Computed values

harmonic transition-state theory on r2SCAN+rVV10//rev-vdW-DF2 run on the reaction Ru(C2H5)Cp(CO)2* → Ru(C2H5)Cp(CO)* + CO* on Ru(0001) precovered with 3.1 C2H5 per nm², 1.59 nm² cell (remark: the same calculation in rev-vdW-DF2 missed its lab check on clean surfaces' barriers; the barrier may be too high, as the path starts above the reactants' lowest state; any barrier to entering the layer is left out; may be too fast, as any rise to the separated fragments isn't counted) finished: log10 γ (reaction probability per gas-phase collision with the surface, no blocking by the layer, 300 °C) = 0.0
harmonic transition-state theory on r2SCAN+rVV10//rev-vdW-DF2 run on dissociation of adsorbed HCOOH into adsorbed CHOH and O on Cl-precovered Mo(321) (7.2 Cl atoms per nm²), in-plane cell area 1.11 nm² (remark: the same calculation in rev-vdW-DF2 missed its lab check on clean surfaces' barriers; the layer rearranges into a higher form than its reference, and a lower one may exist; any barrier to entering the layer is left out) finished: log10 γ (reaction probability per gas-phase collision with the surface, no blocking by the layer, 300 °C) = 0.0
harmonic transition-state theory on optB88-vdW//rev-vdW-DF2 run on the reaction CH3CH2OH* → CH3CHOH* + H* on Rh(111) precovered with 3.0 PF3 per nm², 1.01 nm² cell (remark: the same calculation in rev-vdW-DF2 missed its lab check on clean surfaces' barriers; any barrier to entering the layer is left out) finished: log10 γ (reaction probability per gas-phase collision with the surface, no blocking by the layer, 300 °C) = -1.2